formula	space group	functional	result
TbPdSb2	P4/nmm	DFT-r2SCAN	E_f -0.89 eV atom⁻¹
Bi1 Br2 F1	Immm, orthorhombic	r2SCAN+rVV10	mean atoms-in-molecules (AIM) charge on Bi 1.80 e; mean atoms-in-molecules (AIM) charge on Br -0.51 e; mean atoms-in-molecules (AIM) charge on F -0.77 e